DFT results

| Crystal | Space group | Case | experimental value | Functional | Remark | Theoretical band gap Eg [eV] |
|---|---|---|---|---|---|---|
| (101)-oriented Ti3Sb surface | I4/mcm, tetragonal | 7.0 Å thick | bulk Ti3Sb (phase not stated): band gap 0 eV (a metal, no gap) | HISS | - | 0.00 |
| In2Sb4O8BrCl | I4/mmm, tetragonal | - | - | optB88-vdW | - | 0.90 |
| (010)-oriented Ni5As2 surface | Ibam, orthorhombic | 11.2 Å thick | - | PBEsol+DMFT | - | 0.00 |
| (100)-oriented ZrNiSi surface | Imm2, orthorhombic | 3.9 Å thick | - | DFT (LDA) | - | 0.00 |
| (11-20)-oriented Ir3Pt surface | R-3m, rhombohedral | 5.5 Å thick | - | DFT-HSE06 | - | 0.00 |
| (110)-oriented KLiZnO2 surface | C2/m, monoclinic | 9.4 Å thick | - | OFR2 | - | 1.79 |
| GdFe2B2 | I4/mmm, tetragonal | - | - | HSEsol | - | 0.00 |
| ScNi2Sb | Fm-3m | (110) surface, 4.4 Å film | - | DFT-r2SCAN | - | 0.00 |
| Cs2Rb2Na8As3P | Fmm2 | - | - | r2SCAN+D3(BJ) | - | 0.52 |
| (110)-oriented CrPd4Au4 surface | I4/mmm, tetragonal | 11.9 Å thick | - | DFT-PBEsol | not the ground state | 0.00 |
| (010)-oriented ScHf2Zr3N6 surface | C2/m, monoclinic | 14.4 Å thick | - | vdW-DF-cx | - | 0.00 |
| (10-11)-oriented Ti2V2W3 surface | R-3m, rhombohedral | 3.7 Å thick | - | PBEsol+DMFT | - | 0.00 |
| (110)-oriented RuRhAlSi surface | F-43m, cubic | 4.2 Å thick | - | HSE12s | - | 0.00 |
| (001)-oriented YScPd surface | Pnma, orthorhombic | 4.2 Å thick | - | WC | - | 0.00 |
| FrLi2As | Pmmn | (010) surface, 7.0 Å film | - | DFT-HSE06 | - | 1.13 |
| (100)-oriented Hf2TiN surface | Immm, orthorhombic | 11.3 Å thick | - | DFT-HSE06 | - | 0.00 |
| (10-10)-oriented Mg2RhAl3 surface | P63/mmc, hexagonal | 9.1 Å thick | - | DFT-HSE06 | - | 0.00 |
| scheelite-type HfGeO4 | - | - | - | DFT (LDA) | - | 4.24 |
| Hf2MoC2N | Imm2, orthorhombic | - | - | DFT-PBEsol | - | 0.00 |
| Ag6TeO6 | R-3, rhombohedral | - | - | HSE03 | - | 0.96 |
| BeCd3Te4 | I-42m | (100) surface, 12.5 Å film | - | DFT-HSE06 | - | 1.48 |
| WIrCo2 | - | slab cut parallel to the (010) plane, ~9 Å thick ({10-10} of the parent hexagonal lattice), outermost Ir replaced by Rh | - | DFT-HSE06 | - | 0.00 |
| Ti2Ru3Ga | P4/mmm, tetragonal | - | - | r2SCAN+SOC | - | 0.00 |
| CuZnAs | P-3m1 | (0001) surface, 21.6 Å film | - | DFT-r2SCAN | - | 0.00 |
| LiCN | Pnma, orthorhombic | - | - | TASK | - | 7.15 |
| (100)-oriented orthorhombic perovskite LaYO3 surface | - | 12.1 Å thick | - | HISS | - | 4.95 |
| VPtSe3Te | Pm | - | - | HSE03 | - | 0.00 |
| (111)-oriented Nb2Ru6B surface | Fm-3m, cubic | 9.1 Å thick | - | HSE12 | - | 0.00 |
| Sr4Mg3Al | P4/mmm | (110) surface, 5.7 Å film | - | DFT-HSE06 | - | 0.00 |
| CaLaPTe | R3m | (11-20) surface, 6.5 Å film | - | DFT-PBEsol | - | 0.53 |
| Ta5Nb2Ni6 | - | slab cut parallel to the (10-11) plane, ~8 Å thick, indexed on the ordered crystal's axes, outermost Nb replaced by V | - | HISS | - | 0.00 |
| SrNiSi2 | R3m | (11-20) surface, 3.9 Å film | - | DFT-HSE06 | doubtful | 0.30 |